Compound; Space group; Case; Method; Result
VP4 (vanadium tetraphosphide); C2/c; -2.4% biaxial strain in the (100) plane; PET-OMat-S (machine-learned potential); V/N 15 Å³/atom
ZrRuCu2; P4/mmm; -; PBEsol+DMFT; calculated band gap 0.0 eV
Cu3Au-type VPt3; -; -; HISS; min. optical phonon freq. at Γ (imag. as negative) 127.1 cm-1
In3PAsSb; P3m1; -; r²SCAN; "modulus of rigidity (Hill average) 25.98 GPa; Young's modulus (Voigt–Reuss–Hill average) 67.25 GPa; c11 92.89 GPa; c12 38.75 GPa; c13 30.45 GPa; c33 105.1 GPa"